r2SCAN meta-GGA predicts that an O vacancy holding two H (charge +1; as two H on metals; the missing O was bonded to 1 In and 3 Zn; nearest metals Zn at 1.8 Å, In at 2.0 Å, Zn at 2.1 Å, Zn at 3.0 Å and Zn at 3.1 Å) in InGaZnO4 in a low-density amorphous state at 4.75 g/cm³ (remark: not checked against measurements; a learned potential made the glass; the structure isn't a minimum in HSE06; this form is never the stable one in HSE06) has a standard deviation of the whole ESR pattern from In, Ga and H hyperfine splittings of 28.4 mT, a standard deviation of the whole ESR pattern from In, Ga and H hyperfine splittings (without the nucleus that adds most) of 19.7 mT and a participation ratio of the spin (as a share of a cell of about 170 atoms) of 0.026.